Calculated properties

Task: estimate the PET-OMat-S (machine-learned potential) result for the (10-11) surface of Sc2Hf2Co3 (R-3m) (11.2 Å film).
Answer: surface energy 1.49 J/m²

Task: estimate the HSE06 result for orthorhombic Ir2Mo(100) surface (Pnma, No. 62) (7.1 Å film).
Answer: work function 4.96 eV

Task: estimate the PBEsol result for Ga_Sn in monoclinic Zr3Sn2Se8 (C2/m, No. 12) (1 in 4).
Answer: theoretical gap between filled and empty levels 0.000 eV

Task: estimate the r2SCAN result for V_Si[0] (site 1 of 5) in tetragonal ordered Sn0.25Si0.75 (P-4m2, No. 115) (24-atom cell).
Answer: theoretical gap between filled and empty levels 0.000 eV

Task: estimate the r2SCAN+D3(BJ)-ATM result for a sheet of MoSSe (Pmmn) (2 layers).
Answer: ionization potential 5.48 eV

Q: What does r2SCAN give for Mn_Te[0] (next to 2 Mn and 1 Ti) in a sheet of MnTi2Te6 (27-atom cell)?
A: The density of states within about 0.4 eV of the Fermi level is 0.474 states/eV per atom, the spin polarisation near the Fermi level is -15.94 %, the net spin moment of the cell is 12.43 μB and the largest spin moment on one atom is 3.766 μB.

Q: What does HSE06 give for Pt substituting for Fe in FeIr7 (I4/mmm) (1 in 4) (remark: doubtful)?
A: The net spin moment of the cell is 5.183 μB.

Q: What does HSE06 give for Ge_As[0] in hexagonal Rh6SrGeAs3 (P-6m2, No. 187) (33-atom cell)?
A: The density of states within about 0.4 eV of the Fermi level is 0.338 states/eV per atom.

Q: What does PBEsol give for Sn_As[0] (site 1 of 2) in trigonal Sn2AsTe (P-3m1, No. 164) (36-atom cell)?
A: The density of states within about 0.4 eV of the Fermi level is 0.421 states/eV per atom.

Q: What does TPSS give for V_Hf[0] in hexagonal ordered Hf0.5Zr0.5 (P-6m2, No. 187) (under +3% of biaxial strain in the (0001) plane, 36-atom cell, Hf-rich) (remark: doubtful: it includes the strain energy of another functional's geometry)?
A: The formation energy is 2.47 eV.

Q: What does HISS give for orthorhombic CuLi4NCl2(010) surface (Immm, No. 71) (14.7 Å film)?
A: The theoretical smallest direct gap is 2.085 eV.

Q: What does r2SCAN+D3(BJ)-ATM give for a vanadium-for-Nb substitution in tetragonal Nb2Sr3O7 (I4/mmm, No. 139) (1 in 4)?
A: The density of states within about 0.4 eV of the Fermi level is 0.196 states/eV per atom, the spin polarisation near the Fermi level is 4.13 %, the net spin moment of the cell is 3.004 μB and the largest spin moment on one atom is 1.844 μB.

Task: estimate the LDA result for rhombohedral PtV3S7Te (R3m, No. 160).
Answer: density of states within about 0.4 eV of the Fermi level 0.727 states/eV per atom, spin polarisation near the Fermi level 12.30 % and largest spin moment on one atom 0.725 μB

Task: estimate the rVV10 result for a 2D sheet of triclinic MnS5F (P1, No. 1) (2 layers).
Answer: net magnetic moment 0.50 μB per atom

Q: What does PBEsol give for tetragonal Zn2PdCo(110) surface (P4/mmm, No. 123) (8.2 Å film)?
A: The density of states within about 0.2 eV of the Fermi level is 0.816 states/eV per atom, the spin polarisation near the Fermi level is -66.15 % and the largest spin moment on one atom is 1.337 μB.

Task: estimate the LDA result for orthorhombic Ti3C2N(010) surface (Immm, No. 71) (10.6 Å film).
Answer: theoretical band gap 0.00 eV

Q: What does HSE06 give for monoclinic Zn2SnRb2Te4 (C2/m, No. 12)?
A: The theoretical band gap is 1.01 eV.

Task: estimate the HSE06+D3(BJ) result for monoclinic tantalum triselenide (TaSe3) (P21/m, No. 11).
Answer: theoretical band gap 0.00 eV
Measurements on it find a band gap of 0 eV (a metal, no gap).

Task: estimate the r2SCAN+D3(BJ)-ATM result for V_Br[0] in tetragonal Rb2SeF4Br2 (I4/mmm, No. 139) (36-atom cell, from the pure elements).
Answer: formation energy 1.67 eV

Q: What does PET-OMat-S (machine-learned potential) give for orthorhombic Zn2EuSiGe (Cmcm, No. 63)?
A: The formation energy is -0.40 eV per atom.

Task: estimate the PBEsol result for tetragonal CoRuCaAs2(100) surface (I-4m2, No. 119) (5.9 Å film) (remark: doubtful: the cell's symmetry or starting geometry may have kept it from a lower structure).
Answer: surface energy 1.48 J/m²

Q: What does PBE0 give for monoclinic ordered BeGeP0.5Sb0.5As (C2, No. 5)?
A: The theoretical band gap is 1.59 eV.

Q: What does HSE06+D3(BJ) give for Pb_In (site 1 of 5) in triclinic ordered In0.625Ga0.375Te0.25Se0.75 (P1, No. 1) (1 in 10) (remark: doubtful: it includes the strain energy of another functional's geometry)?
A: The substitution energy is 1.63 eV.

Q: What does HSE06+D3 give for MoW3S4Se4 (Pm)?
A: The theoretical band gap is 1.53 eV.